ordered zinc-blende SiGe, diffusion of interstitial fluorine, charge state +1 by CCSD(T) embedded in RPA+ (remark: At the lowest form or the saddle a carrier is only weakly bound, and spreads over much of the supercell; The program warned of gap_may_close; The region's orbitals weren't clearly set apart from the rest in both structures, so the two regions may not be alike; The program warned of embedding_orbital_count_uncertain and gap_may_close; not checked against measurements) -> barrier to long-range migration in 3D 1.39 eV
Ba4Ag3Ga(001) (No. 25), Ba termination above Ga and, on the other side, Ba termination above Ag by r²SCAN -> average surface energy of the two slab faces 0.32 J/m^2, average isotropic surface stress (positive = tensile) 0.7 N/m
Ba4Ga2O7 (No. 14), magnesium atom occupying a gallium lattice site, Wyckoff 4e, x = 0.07, y = 0.07, z = 0.2 by r²SCAN with HSE06 band edges -> spectral width of the emission at T = 300 K (e⁻ capture, initial q = 0) 0.70 eV
Ba4Sn3O10 (No. 139), missing barium atom, Wyckoff 4e, x = 0, y = 0, z = 0.3 by r²SCAN with HSE06 band edges (remark: further charges may be stable) -> (−1/−2) defect level above the top of the valence band 1.05 eV, (−1/−2) defect level below the bottom of the conduction band 2.08 eV
α-germanium monotelluride, hydrogen interstitial, growth conditions giving the lowest defect formation energy by r²SCAN+rVV10 with HSE06 band edges -> energy of formation for net charge +1 with the electron chemical potential at the VBM 1.41 eV, energy of formation for net charge 0 with the electron chemical potential at the VBM 1.96 eV, energy of formation for net charge -1 with the electron chemical potential at the VBM 2.20 eV
TiSn3O8(001) (No. 71), 2 O termination above TiSn3O4, from the bulk band edges by HSE -> VBM depth below vacuum 8.58 eV
NiAl2O4 (P4122), (110) surface, ending in Al over 2 O, from the bulk band edges by HSE -> conduction band minimum below the vacuum level 1.12 eV
monoclinic hafnium dioxide, v_O-mediated F_O diffusion, charge state +3 by RPA+ on HSE06's orbitals (remark: The guest and the vacancy have formal charges of one sign, so they may repel, and be kept together only by the definition; this method missed its lab check) -> hopping barrier within the (1 0 0) plane 1.45 eV